Computed values

cubic SnTe(100)/tetragonal SnO2(100) junction by r²SCAN+rVV10 with HSE06 band edges -> valence offset (film less substrate) 3.62 eV, conduction offset (film less substrate) 1.02 eV
trigonal ZrS2(0001)/monoclinic La2SiO5(10-1) junction by r²SCAN+rVV10 with HSE06 band edges -> valence offset (film less substrate) 0.153 eV, conduction offset (film less substrate) -4.42 eV